Computed values

- MgB2GeO6 (R-3): hybrid DFT (HSE06) lowest photon energy hν with α ≥ 10 μm⁻¹ 7.964 eV, reflectivity R(λ = 589 nm) 6.713 %, index of refraction at 589 nm 1.699, optical constant k at λ = 589 nm 0.000, index of refraction at 193 nm 1.890, optical constant k at λ = 193 nm 0.000
- C15H15N3O2 (P-1), at p = 2 GPa: rVV10 hole effective mass (harmonic mean over directions) 2.326 m_0
- C12H8Br2AuN4 (P-1): PBEsol+D3 calculated band gap 0.00 eV
- V5Ir (Cmmm): PET-OMAD-S (machine-learned potential) (remark: without LO-TO splitting) highest Γ-point phonon frequency 302 1/cm
- HfNb3O6 (R-3): PET-OMat-S (machine-learned potential) elastic constant C44 75.67 GPa, VRH Poisson's ratio 0.306, polycrystalline longitudinal sound velocity 5.953 km/s, polycrystalline shear wave velocity 3.147 km/s, Debye characteristic temperature from elastic data 430.8 K
- Cs3KRb2S6 (Imm2): DFT (r2SCAN) (remark: doubtful: it includes the strain energy of another functional's geometry) formation enthalpy -1.10 eV atom⁻¹
- post-aragonite calcium carbonate, at p = 6 GPa: DFT-PBEsol hole effective mass (harmonic mean over directions) 1.301 m_0
- Zr2Ti2Zn (Cmmm), on the lattice of Zr2Ti2Ag: DFT-PBEsol bulk elastic modulus 96 GPa
- CaGd3Cd12 (P-6m2): DFT-PBEsol density of states N(E) averaged over approximately EF ± 0.4 eV 0.926 states/eV per atom, DOS spin polarization near EF -44.16 %, largest atomic spin magnetic moment 7.127 μ_B
- MnZn (P4/mmm), spin-parallel state: mBEEF density of states N(E) averaged over approximately EF ± 0.4 eV 0.518 states/eV per atom, DOS spin polarization near EF -39.89 %, largest atomic spin magnetic moment 3.854 μ_B [experimental value: Mn0.50Zn0.50 (alloy, β1, CsCl type, Pm-3m): ordered moment = 3.4 μB (for Mn, canted, total Mn moment, neutron diffraction)]
- HgBrI (Cmc21), at p = 1 GPa: SG4 lowest photon energy hν with α ≥ 10 μm⁻¹ 2.723 eV, reflectivity R(λ = 589 nm) 21.43 %, index of refraction at 589 nm 2.724, optical constant k at λ = 589 nm 0.019, index of refraction at 193 nm 1.635, optical constant k at λ = 193 nm 1.789
- KPbTa2O6 (Fm-3m): DFT-PBEsol volume 12.9 Å³ per atom
- tantalum arsenide (I41md), +2% [100] uniaxial strain: DFT (r2SCAN) strain energy per atom 3.729 meV per atom, longitudinal stress in uniaxial tension (+) or compression (−) 3.717 GPa
- NbW3Se6Te2 (P-6m2): mBEEF (remark: doubtful: it includes the strain energy of another functional's geometry) formation enthalpy -0.42 eV atom⁻¹
- MoCr2Ge (Ama2), at p = 9 GPa: DFT (r2SCAN) density of states N(E) averaged over approximately EF ± 0.2 eV 0.637 states/eV per atom
- Hf3TaC4 (Pm-3m): DFT (r2SCAN) volume 12.0 Å³ per atom